First-principles data

monoclinic hafnium oxide, Hf-site Ca next to Hf-site Ti, charge -1, spin 1/2, about C1 symmetry, nucleus: Ca with 7 O at 2.19 to 2.53 Å, part of the defect, 4.51 Å from the atom with the most spin | DD-PBE0 on HSE06 geometries (remark: this charge is never the stable one; the isotropic part lacks core polarization) | isotropic ⁴³Ca hyperfine coupling a -3.73 MHz | anisotropic ⁴³Ca hyperfine constant b (A∥ = a + 2b) -0.89 MHz
Ag in Fm-3m, dissolved Na | RPBE on r2SCAN geometries (remark: the same calculation in r2SCAN missed its lab check on differences between solutes) | equilibrium activation energy for diffusion by the vacancy mechanism, relative to its most stable site 1.06 eV
β-Ga2O3 in C2/m, vacancy of Ga next to interstitial H, on the Ga site with 4 O neighbours at a mean 1.84 Å, net spin 1 μB at charge +1 and 2 μB at charge 0, in a metastable form at charge +1 | hybrid DFT (HSE06) (remark: may be a broken-symmetry spin state; one charge is never the lowest (negative U); the spin is unsure; such values missed their lab check) | spectral width of the emission at T = 0 K (e⁻ capture, initial q = +1) 0.51 eV
wurtzite ZnO in P63mc, B on O's site, charge +3, B relaxed off the site, like an interstitial beside a vacancy, no free-carrier scattering, 1e20 defects/cm³ | HSE06 (partly with r2SCAN force constants) + T-matrix and Boltzmann transport (remark: the same calculation in r2SCAN missed its lab check on dopants that give free carriers; the defect's scattering is probably a little low; from a small supercell, whose images affect the defect strongly; the force constants are rough) | mean phonon-defect scattering rate at 1.5 THz (force-constant perturbation only) 120 ns⁻¹ | mean phonon-defect scattering rate at 2 THz (force-constant perturbation only) 170 ns⁻¹ | mean phonon-defect scattering rate at 3 THz (force-constant perturbation only) 160 ns⁻¹ | mean phonon-defect scattering rate at 4 THz (force-constant perturbation only) 180 ns⁻¹
Mo3Si (trimolybdenum silicide) in #223, Mo-site Li | DFT (r2SCAN) (remark: not checked against measurements) | defect formation energy of dissolved Li, chemical potentials fixed by bulk Li and bulk Mo 1.21 eV
anatase (titanium dioxide), O-site N next to O-site N, charge +1, spin 1/2, about Cs symmetry, nucleus: O with 3 Ti at 1.92 to 1.99 Å, 2.9 Å from the atom with the most spin, mean of 2 alike | r2SCAN on HSE06 geometries (remark: this charge is never the stable one) | oxygen-17 quadrupole coupling constant (QCC) -0.87 MHz | integrated spin magnetization in the atom's Voronoi volume 0.019 electrons
the aqueous oxidation of the In-As bond of In(OH)2(H2O)-AsH2 (a cluster model of InAs) by H2O2, 2 further explicit waters, etchant at 1 mol/L, multistep oxidation | ωB97M-V/C-PCM//B3LYP-D4 (remark: this method missed its lab check; probably too high, as this functional overestimates saddles with a long O-O bond; includes the metal's uptake of water; the metal may hold too few waters) | TS2 free energy at 25 °C referenced to infinitely separated reactants (As-O bond making, In-As and O-O bond breaking, H transfer) 103.0 kJ/mol
gaseous GeMeF3, name: trifluoro(methyl)germane | binary-encounter-Bethe (BEB) theory on G0W0 levels//ωB97X-D3(BJ) (remark: not checked against measurements) | σ_ion (total, electron impact, 15 eV) 0.0737 Å² | σ_ion (total, electron impact, 20 eV) 1.48 Å² | σ_ion (total, electron impact, 30 eV) 4.36 Å² | σ_ion (total, electron impact, 50 eV) 7.30 Å² | σ_ion (total, electron impact, 70 eV) 8.41 Å² | σ_ion (total, electron impact, 100 eV) 8.78 Å²